Computed values

We ran DFT-r2SCAN on Ga1 In3 N2 Sb2 (Pm) (-1.2% uniaxial strain along [001]) and found that its lattice constant a is 5.824 Å, its cell parameter along the b axis is 3.271 Å, its unit-cell edge length c is 8.858 Å, its D_calc is 6.751 g/cm3, its mean nearest-neighbour distance is 2.267 Å and its minimum first-shell coordination distance d_min of Ga is 1.959 Å.
We ran GAM on PInO3 (Pnma) and found that its formation energy is -1.45 eV atom⁻¹.
We ran DFT-r2SCAN on CoNiFe6 (Cmmm) and found that its lattice constant a is 2.887 Å, its cell parameter along the b axis is 3.993 Å, its unit-cell edge length c is 15.93 Å, its D_calc is 8.186 g/cm3, its mean nearest-neighbour distance is 2.444 Å and its minimum first-shell coordination distance d_min of Fe is 2.430 Å.
When MgHgSe2 (P-6m2) is calculated with PET-MAD-S 1.6 (machine-learned potential), the G_Hill is 13.72 GPa, the Young's modulus E in the Hill approximation is 37.48 GPa, the single-crystal elastic constant C11 is 81.54 GPa, the single-crystal elastic constant C12 is 60.18 GPa, the single-crystal elastic constant C13 is 34.79 GPa and the single-crystal elastic constant C33 is 43.35 GPa.
We ran PET-OMat-S (machine-learned potential) on Hg3Zn2S5 (Cm) (remark: without LO-TO splitting) and found that its highest phonon wavenumber at q = 0 (without LO–TO splitting) is 296 1/cm.
When C18H24N2O4 (P-1) (at 2 GPa) is calculated with AK13, the reciprocal of the direction-averaged inverse hole effective mass is 1.912 m_0.
When CaSiN2 (I-42d) is calculated with SCAN+rVV10, the CBM effective mass is 1.33 m_0.
We ran HSE06+D3(BJ) on Ga1 S3 Sb3 Te3 (Pm) (remark: doubtful: it includes the strain energy of another functional's geometry) and found that its formation energy is -0.22 eV atom⁻¹.
When Se8 Sn1 Ta2 Zr1 (P2/m) (+2% uniaxial strain along [010]) is calculated with rev-vdW-DF2, the mean atomic volume is 24.7 Å3/atom.
We ran DFT-HSE06 on NaHg2GaS4 (I-42m) (+2.25% biaxial strain in the (001) plane, other dimensions held) and found that its mean nearest-neighbour distance is 2.440 Å, its minimum first-shell coordination distance d_min of Na is 2.799 Å and its distance from sodium to the furthest atom in its first coordination sphere is 2.799 Å.
When A15 Ti3Ir (Pm-3n) (+2% uniaxial strain along [001], other dimensions held) is calculated with MACE-MPA-0 (machine-learned potential), the strain energy E_s is 3.871 meV/atom and the uniaxial stress (+ tensile, − compressive) is 3.849 GPa.
When Cu1 In3 Lu4 (P4/mmm) (+0.8% biaxial strain in the (001) plane) is calculated with DFT-r2SCAN (remark: doubtful), the near-Fermi-level density of states (DOS, window half-width ≈ 0.2 eV) is 0.594 states/eV per atom and the strain energy E_s is 0.542 meV/atom.